DFT results

Crystal & System & Method & Ionization potential (IP) [eV] \\
\hline
ReNbS$_4$ & 2D sheet & r²SCAN & 5.90 \\